compound, symmetry, functional, result
rhombohedral AlGaAsP, R3m, r²SCAN, pressure coefficient of the highest-frequency mode 6.8 cm-1/GPa; Grüneisen parameter γi of the highest-wavenumber mode 1.30; γ_min for phonon modes with ω ≥ 50 cm-1 -1.1; volumetric elastic modulus 81 GPa
chalcopyrite silver aluminum selenide, -, r²SCAN, pressure coefficient of the highest-frequency mode 6.7 cm-1/GPa; Grüneisen parameter γi of the highest-wavenumber mode 1.10; γ_min for phonon modes with ω ≥ 50 cm-1 0.4; volumetric elastic modulus 59 GPa
cubic PbSc3C, Pm-3m, r²SCAN, pressure coefficient of the highest-frequency mode 8.3 cm-1/GPa; Grüneisen parameter γi of the highest-wavenumber mode 1.76; γ_min for phonon modes with ω ≥ 50 cm-1 1.08; volumetric elastic modulus 104 GPa
Ga3AlP4, I-42m, r²SCAN, pressure coefficient of the highest-frequency mode 6.8 cm-1/GPa; Grüneisen parameter γi of the highest-wavenumber mode 1.35; γ_min for phonon modes with ω ≥ 50 cm-1 -0.8; volumetric elastic modulus 89 GPa
hexagonal Zn5Ca, P6/mmm, r²SCAN, pressure coefficient of the highest-frequency mode 5.9 cm-1/GPa; Grüneisen parameter γi of the highest-wavenumber mode 1.81; γ_min for phonon modes with ω ≥ 50 cm-1 0.5; volumetric elastic modulus 73 GPa
trigonal Fe4CaBaO8, P-31m, r2SCAN+U, pressure coefficient of the highest-frequency mode 5.7 cm-1/GPa; Grüneisen parameter γi of the highest-wavenumber mode 0.73; γ_min for phonon modes with ω ≥ 50 cm-1 -1.3; volumetric elastic modulus 102 GPa
tetragonal Ga2Sr3O6, I4/mmm, r²SCAN, pressure coefficient of the highest-frequency mode 4.1 cm-1/GPa; Grüneisen parameter γi of the highest-wavenumber mode 0.80; γ_min for phonon modes with ω ≥ 50 cm-1 0.66; volumetric elastic modulus 126 GPa
Zr3TaN4, R-3m, r²SCAN, pressure coefficient of the highest-frequency mode 3.5 cm-1/GPa; Grüneisen parameter γi of the highest-wavenumber mode 1.89; γ_min for phonon modes with ω ≥ 50 cm-1 1.61; volumetric elastic modulus 283 GPa
MgIr3Si7, R-3c, r²SCAN, pressure coefficient of the highest-frequency mode 4.1 cm-1/GPa; Grüneisen parameter γi of the highest-wavenumber mode 1.69; γ_min for phonon modes with ω ≥ 50 cm-1 0.48; volumetric elastic modulus 183 GPa
cubic AgCu4Er, F-43m, r²SCAN, pressure coefficient of the highest-frequency mode 5.3 cm-1/GPa; Grüneisen parameter γi of the highest-wavenumber mode 2.27; γ_min for phonon modes with ω ≥ 50 cm-1 1.0; volumetric elastic modulus 124 GPa
alpha-cesium tetraiodocadmate, P21/m, r2SCAN+rVV10, pressure coefficient of the highest-frequency mode 11.0 cm-1/GPa; Grüneisen parameter γi of the highest-wavenumber mode 0.70; γ_min for phonon modes with ω ≥ 50 cm-1 0.5; volumetric elastic modulus 10 GPa
calcium-ferrite-type CaGa2O4, Pnma, r²SCAN, pressure coefficient of the highest-frequency mode 4.5 cm-1/GPa; Grüneisen parameter γi of the highest-wavenumber mode 1.27; γ_min for phonon modes with ω ≥ 50 cm-1 0.7; volumetric elastic modulus 189 GPa
cubic Laves phase Fe2Y, -, r²SCAN, pressure coefficient of the highest-frequency mode 1.7 cm-1/GPa; Grüneisen parameter γi of the highest-wavenumber mode 0.83; γ_min for phonon modes with ω ≥ 50 cm-1 0.83; volumetric elastic modulus 94 GPa
cubic Ga4Pt13Y6, Im-3m, r²SCAN, pressure coefficient of the highest-frequency mode 3.3 cm-1/GPa; Grüneisen parameter γi of the highest-wavenumber mode 2.21; γ_min for phonon modes with ω ≥ 50 cm-1 0.2; volumetric elastic modulus 158 GPa
tetragonal PdSrF4, I4/mcm, r²SCAN, pressure coefficient of the highest-frequency mode 6.3 cm-1/GPa; Grüneisen parameter γi of the highest-wavenumber mode 0.90; γ_min for phonon modes with ω ≥ 50 cm-1 -1.3; volumetric elastic modulus 73 GPa
orthorhombic SnPbS3, Pnma, r2SCAN+rVV10, pressure coefficient of the highest-frequency mode 4.7 cm-1/GPa; Grüneisen parameter γi of the highest-wavenumber mode 0.50; γ_min for phonon modes with ω ≥ 50 cm-1 -1.0; volumetric elastic modulus 34 GPa
brannerite-type copper metavanadate, C2/m, r²SCAN, pressure coefficient of the highest-frequency mode -12.4 cm-1/GPa; Grüneisen parameter γi of the highest-wavenumber mode -0.35; volumetric elastic modulus 26 GPa
rhombohedral VIn3O6, R-3, r2SCAN+U, pressure coefficient of the highest-frequency mode 5.2 cm-1/GPa; Grüneisen parameter γi of the highest-wavenumber mode 1.38; γ_min for phonon modes with ω ≥ 50 cm-1 -0.1; volumetric elastic modulus 176 GPa
olivine-type Ca2GeS4, -, r2SCAN+rVV10, pressure coefficient of the highest-frequency mode 7.0 cm-1/GPa; Grüneisen parameter γi of the highest-wavenumber mode 0.77; γ_min for phonon modes with ω ≥ 50 cm-1 -1.9; volumetric elastic modulus 45 GPa
tetragonal Ti8ON4, P-4m2, r²SCAN, pressure coefficient of the highest-frequency mode 3.2 cm-1/GPa; Grüneisen parameter γi of the highest-wavenumber mode 1.04; γ_min for phonon modes with ω ≥ 50 cm-1 0.68; volumetric elastic modulus 211 GPa
orthorhombic TaBaRbS4, Pnma, r2SCAN+rVV10, pressure coefficient of the highest-frequency mode 8.9 cm-1/GPa; Grüneisen parameter γi of the highest-wavenumber mode 0.56; γ_min for phonon modes with ω ≥ 50 cm-1 0.14; volumetric elastic modulus 30 GPa
cubic PbTm3C, Pm-3m, r²SCAN, pressure coefficient of the highest-frequency mode 7.8 cm-1/GPa; Grüneisen parameter γi of the highest-wavenumber mode 1.68; γ_min for phonon modes with ω ≥ 50 cm-1 1.0; volumetric elastic modulus 91 GPa
tetragonal Sc2Sr3O6, I4/mmm, r²SCAN, pressure coefficient of the highest-frequency mode 4.7 cm-1/GPa; Grüneisen parameter γi of the highest-wavenumber mode 0.78; γ_min for phonon modes with ω ≥ 50 cm-1 0.39; volumetric elastic modulus 113 GPa
orthorhombic Ga2NiTb, Cmcm, r²SCAN, pressure coefficient of the highest-frequency mode 2.9 cm-1/GPa; Grüneisen parameter γi of the highest-wavenumber mode 1.21; γ_min for phonon modes with ω ≥ 50 cm-1 0.4; volumetric elastic modulus 97 GPa